Calculated properties

| compound | case | functional | remark | principal HFCC A(⁷³Ge), smallest in magnitude [MHz] | intermediate-magnitude principal value of the ⁷³Ge hyperfine tensor [MHz] | principal ⁷³Ge HFCC of greatest magnitude [MHz] |
|---|---|---|---|---|---|---|
| diamond-cubic Ge | C–S complex (CGe–SGe), at the measured lattice, charge +1, spin 1/2, about C3v symmetry, nucleus: Ge with 4 Ge at 2.44 to 2.45 Å, 6.37 Å from the atom with the most spin, mean of 3 alike | HSE06 | the isotropic part lacks core polarization | -1.28 | -1.29 | -2.33 |